Calculated properties

crystal, case, method, remark, result
bare C54-TiSi2(001), "surface Ti atom (bonded to 7 Si, and to F of the adsorbate; 0.1 Å above the adsorbate-free surface's top heavy atom) beside intact adsorbed MoF6, coverage 0.64 per nm²", RPBE ΔSCF on r²SCAN+rVV10 geometries, "its lab check passed, but had no case like this; the thin slab distorts; the surface is metastable, as it has a lower form; partly dissociated, with a bond stretched by over 18%; at best metastable, as a reacted form is lower; a bond of the surface opens", binding energy offset of the titanium 2p3/2 photoemission peak from the substrate's own peak 0.72 eV
H-terminated Si(001)-(2×1) under +3.0% biaxial strain, "reaction H* + H* → H2(g) (recombinative desorption) at neighbouring atoms of two dimers in one row (Si-H and Si-H), cell cross-section 2.51 nm² parallel to the surface", transition-state theory on r²SCAN+rVV10, this method missed its lab check on barriers, "log10 of the rate coefficient for crossing the barrier, in s⁻¹, at 400 °C -3.3; log10 of the rate coefficient for crossing the barrier, in s⁻¹, at 600 °C 0.6; log10 of the rate coefficient for crossing the barrier, in s⁻¹, at 800 °C 3.1; log10 of the rate coefficient for crossing the barrier, in s⁻¹, at 1000 °C 4.8"